With one-shot HSE06 on r²SCAN+rVV10 orbitals and geometries, we obtain for a free-standing HfO₂ slab (parent phase: tetragonal P42/nmc, orientation: (101), cation layers: 5) (indexed on a 3.6 × 3.6 × 5.2 Å cell, with 2 H2O taken up on each face per 45 Å² cell) (remark: the same calculation in r2SCAN+rVV10 missed its lab check; it may have no barrier to the lower form; only metastable) a γ_surf (mean of both faces, relative to the crystal and free H2O at 0 K) of 0.23 J/m2 and an energy of adsorption on the initially bare film, per H₂O (negative when energetically favoured) of -1.355 eV.

Calculations on a free-standing ZrO₂ slab (parent phase: tetragonal P42/nmc, orientation: (100), cation layers: 10) (indexed on a 3.6 × 3.6 × 5.2 Å cell, bare) with r²SCAN on r²SCAN+rVV10 geometries (remark: not checked against measurements; it may have no barrier to the lower form; only metastable) yield a γ_surf (mean of both faces) of 1.61 J/m2, a total energy relative to the bulk m-phase (P21/c) of 456.3 meV per cation and an absolute difference in E_vac between the top and bottom surfaces of 0.00 eV.

With r²SCAN on r²SCAN+rVV10 geometries, we obtain for a slab model of the monoclinic Hf₀.₅Zr₀.₅O₂ (010) surface (P21/c, free-standing, 6 cation layers) (Hf and Zr in alternate planes, with 2 H2O taken up on each face per 27 Å² cell) (remark: the same calculation in r2SCAN+rVV10 missed its lab check) a γ_surf (mean of both faces, relative to the crystal and free H2O at 0 K) of -0.20 J/m2 and an energy of adsorption on the initially bare film, per H₂O (negative when energetically favoured) of -1.381 eV.